PBEsol+D3(BJ) predicts that CuInSeS [Pmm2] (1 + 1 superlattice) has a ΘD (elastic) of 246.4 K.
PBEsol+DMFT predicts that RhRuHf2 [P4/mmm, tetragonal] (1/1 SL) has a maximum dynamically screened moment of a d shell in the paramagnetic state of 0.085 μB, a maximum instantaneous local moment of a d shell of 1.462 μB and a quasiparticle mass enhancement factor m*/mb of 1.078.
rev-vdW-DF2 predicts that TaNbSe2S2 [Pm] (2 + 2 superlattice) has a N(E) within ~0.4 eV of EF of 0.504 states/eV per atom.
DFT (PBEsol) predicts that Ba2CPNIBr [Cm, monoclinic] (1/1 SL) has an onset of the high-absorption region (α ≥ 10/μm) of 2.871 eV, a reflectance (589 nm) of 16.97 %, a refractive index at a wavelength of 589 nm of 2.401, an imaginary part of the refractive index at 589 nm of 0.000, a refractive index at a wavelength of 193 nm of 1.990 and an imaginary part of the refractive index at 193 nm of 1.192.
hybrid DFT (HSE06) gives BiNiRhSrSb [P4/nmm, tetragonal] (1/1 SL) a N(E) within ~0.4 eV of EF of 0.484 states/eV per atom.
DFT (r2SCAN) gives Al6NbTa [P4/mmm, tetragonal] (1/1 SL) an E_form of -0.43 eV atom⁻¹.
mBEEF predicts that Cu3Pd2Ni2Mn [P4mm, tetragonal] (1/1 SL) has a magnetization M of 0.61 Bohr magnetons per atom.
SevenNet-0 (machine-learned potential) gives InTlNb6 [Pm-3, cubic] (1/1 SL) a ΘD (elastic) of 246.9 K.
OFR2 gives NbRuBa2O6 [Fm-3m, cubic] a N(E) within ~0.4 eV of EF of 0.318 states/eV per atom, a spin polarization near the Fermi level of -57.03 % and a max. atomic spin moment ms of 0.752 μB.
optB86b-vdW predicts that ZrHfTeSe [Pm, monoclinic] (1/1 SL) has a N(E) within ~0.4 eV of EF of 0.411 states/eV per atom.
DFT (r2SCAN) gives Au4K2AsP [C2, monoclinic] (3/3 SL) a calculated band gap Eg of 0.85 eV.
EAM (force field) gives PdCuCo10 [P-6m2, hexagonal] (2/2 SL) a mean atomic volume of 11.6 Å^3/atom.
DFT (r2SCAN) gives InAlAg2Se4 [P21, monoclinic] (2/2 SL) an E_form of -0.55 eV atom⁻¹.
hybrid DFT (HSE06) gives NaCuMnTeSe [P3m1] (1 + 1 superlattice) a ρ of 4.857 g/cm^3, a ⟨dNN⟩ of 2.734 angstrom, a lattice parameter along the a axis of 4.287 angstrom, a unit-cell edge length c of 7.477 angstrom, an average bond length from Te to its 4 closest atoms of 2.648 angstrom and an average bond length from Se to its 4 closest atoms of 2.633 angstrom.
PBEsol+DMFT predicts that a sheet of Ni2SnTe2 (two layers, turned 180°, Te over Ni) has a maximum dynamically screened moment of a d shell in the paramagnetic state of 0.050 μB, a maximum instantaneous local moment of a d shell of 0.976 μB and a quasiparticle mass enhancement factor m*/mb of 1.170.
SevenNet-0 (machine-learned potential) predicts that NiRh2ScC [P4/mmm, tetragonal] has a compression modulus of 198 GPa.
hybrid DFT (HSE06) gives IrCoNb2Si2 [P-4m2, tetragonal] (2/2 SL) a ρ of 8.678 g/cm^3, a ⟨dNN⟩ of 2.463 angstrom, a lattice parameter along the a axis of 4.042 angstrom, a unit-cell edge length c of 11.55 angstrom, an average bond length from Co to its 8 closest atoms of 2.440 angstrom and an average bond length from Ir to its 8 closest atoms of 2.529 angstrom.
DFT (PBEsol) gives SnPd5 [Cmmm, orthorhombic] a N(E) within ~0.4 eV of EF of 0.761 states/eV per atom.
hybrid DFT (HSE06) gives TiY3O [Pm-3m, cubic] a N(E) within ~0.4 eV of EF of 0.620 states/eV per atom and a spin polarization near the Fermi level of -26.21 %.
PBEsol+DMFT predicts that B19 AuTi martensite has a maximum dynamically screened moment of a d shell in the paramagnetic state of 0.574 μB, a maximum instantaneous local moment of a d shell of 1.742 μB and a quasiparticle mass enhancement factor m*/mb of 1.610.
DFT (LDA) predicts that Al4Co6NiFe [Pmmm, orthorhombic] (1/1 SL) has a magnetization M of 0.56 Bohr magnetons per atom.
AFQMC predicts that rock-salt KBr [Fm-3m] has an energy of cohesion of 3.145 eV atom⁻¹. Measurements on KBr (Fm-3m) find a cohesive energy of 3.05 eV per atom.
RPA@r2SCAN gives CoMnN2 [P-4m2, tetragonal] (1/1 SL) an E_form of 0.03 eV atom⁻¹.
hybrid DFT (HSE06) gives BaTiO3 (barium metatitanate) [Amm2, orthorhombic] a calculated band gap Eg of 3.59 eV. When BaTiO3 (tetragonal, P4mm) is measured, the band gap is 3.2 eV (approximate).